First-principles data

We ran r2SCAN+rVV10 on Sn2BaS3 [P21/m] and found that its magnetic moment per atom is 0.00 Bohr magnetons per atom. We ran r2SCAN on InZn3Li4 [P-4m2] and found that its magnetic moment per atom is 0.00 Bohr magnetons per atom. We ran r2SCAN on GaMg [I41/a] and found that its magnetic moment per atom is 0.00 Bohr magnetons per atom. We ran r2SCAN on Zr3P [P42/n] and found that its magnetic moment per atom is 0.00 Bohr magnetons per atom. We ran PBE0 on InAsO3 [R3m] and found that its magnetic moment per atom is 0.00 Bohr magnetons per atom. We ran r2SCAN+rVV10 on YBO2Se [Cmc21] and found that its magnetic moment per atom is 0.00 Bohr magnetons per atom. We ran HSE06 on Zn2SiTe4 [I-4] and found that its magnetic moment per atom is 0.00 Bohr magnetons per atom. We ran r2SCAN+rVV10 on 1T-titanium disulfide [P-3m1] and found that its magnetic moment per atom is 0.00 Bohr magnetons per atom. When germane [P212121] is calculated with r2SCAN+D4, the magnetic moment per atom is 0.00 Bohr magnetons per atom. We ran r2SCAN+rVV10 on Sn2Zn3Mg2 [R3m] and found that its magnetic moment per atom is 0.00 Bohr magnetons per atom. We ran r2SCAN+rVV10 on BiSb2Te3 [P-3m1] and found that its magnetic moment per atom is 0.00 Bohr magnetons per atom. When Pb5Rh3Nd2 [Cmc21] is calculated with r2SCAN (remark: 4f moments left out), the magnetic moment per atom is 0.00 Bohr magnetons per atom. We ran vdW-DF3-opt2 on TaZr2Te6 [C2/m] and found that its magnetic moment per atom is 0.00 Bohr magnetons per atom. When columbite cobalt niobate is calculated with r2SCAN+U (remark: the magnetic order is undecided), the magnetic moment per atom is 0.33 Bohr magnetons per atom. When Bi4ZnPr2 [P-4m2] is calculated with r2SCAN (remark: 4f moments left out), the magnetic moment per atom is 0.00 Bohr magnetons per atom. We ran PBEsol on CoZrSc2 [Pnma] and found that its magnetic moment per atom is 0.00 Bohr magnetons per atom.